DFT results

Calculations on tetragonal Hf₂ZrAgN (P4/mmm) with DFT (LDA) yield a formation energy from the elements of -0.95 eV/atom.

Calculations on tetragonal CsNaPdH₂ (I4mm) with DFT-PBEsol yield a computed minimum vertical band gap of 0.896 eV.

With DFT-r2SCAN, we obtain for orthorhombic HfAuNiCu (Pmmm) a ρ of 13.66 g/cm3, a mean nearest-neighbour distance of 2.659 Å, a lattice parameter a of 3.706 Å, a cell length b of 3.815 Å, a unit cell dimension c of 4.280 Å and an average distance from the Au site to its 12 nearest neighbors of 2.785 Å.

With DFT-HSE06, we obtain for monoclinic MgCd₂Zn₄O₇ (Cm) (biaxial ε_∥ = -0.5%, (001) plane) a computed minimum vertical band gap of 2.461 eV, an energy difference ΔE with respect to the unstrained lattice of 0.413 meV per atom and a ⟨σ_∥⟩ (tension positive) of -1.232 GPa.

With DFT (LDA), we obtain for trigonal ScAl₂Si₂ (P-3m1) (remark: without LO-TO splitting) a maximum zone-center phonon frequency (no LO-TO splitting) of 400 cm⁻¹.

With DFT-PBEsol, we obtain for monoclinic Ba₂TcH₇ (Cm) ([001], [010] shear strain component = +4.5%) (remark: doubtful: the cell may not be fully relaxed) a lowest ω_opt(Γ) (< 0 if imaginary) of 59.62 cm⁻¹.

With TM, we obtain for hexagonal Mo₄ZnGeC₂ (P-6m2) a volume of 13.1 Å³/atom.

Calculations on orthorhombic Cs₂Rb₂NaLi₃S₄ (Fmm2) with DFT-r2SCAN yield a lowest ω_opt(Γ) (< 0 if imaginary) of 59.17 cm⁻¹, an average ε_∞ of 3.603 and a zero-frequency electronic refractive index (directional average) of 1.898.